Calculated properties

A single additional Sb atom in tantalum carbide (Ta2C) (P-3m1) (on a C site, having kicked out the C atom) was studied in DFT (r2SCAN), where its partial charge on antimony from Bader analysis equals -0.98 e, its local magnetic moment on Sb equals 0 μB, its relaxation volume equals 26.7 Å3, its minimum Sb-Ta distance equals 2.49 Å and its minimum Sb-C distance equals 3.12 Å.